Computed values

monoclinic Bi3SbSe2Te4 in Pm / r2SCAN+D3(BJ) / direction-averaged hole mass mh (harmonic mean): 0.168 m0 / ΔH_mix relative to Sb2SeTe2 (R-3m) and Bi2SeTe2 (R-3m): 1.944 meV atom⁻¹